{"formula": "AlInS3", "sg": "Cmc2_1", "case": "temp. 300 K", "xc": "r2SCAN+rVV10", "κL along a [W/(m·K)]": 4.5, "LTC along the b-axis [W/(m·K)]": 1.1, "κ_lat (c axis) [W/(m·K)]": 4.5}